Simulation summary

Compound & Functional & Remark & Exchange rate per path with a surface atom at 25 °C [s⁻¹] & Exchange rate per path with a surface atom at 100 °C [s⁻¹] & Exchange rate per path with a surface atom at 250 °C [s⁻¹] & Exchange rate per path with a surface atom at 400 °C [s⁻¹] \\
\hline
Nb adatom on Al(111) & transition-state theory on PBEsol with r2SCAN+rVV10's prefactor & the same calculation in r2SCAN+rVV10 missed its lab check on barriers; functionals disagree on its spin; the prefactor is assumed, and may be tenfold off & 20000 & 850000 & 6.1e+07 & 6.5e+08 \\
single W adatom on Ta(110) with Zn in a quarter of its top layer & transition-state theory on r2SCAN+rVV10 & not checked against measurements; the added element's arrangement is assumed; the prefactor is assumed, and may be tenfold off & 2e-06 & 0.0093 & 140 & 29000 \\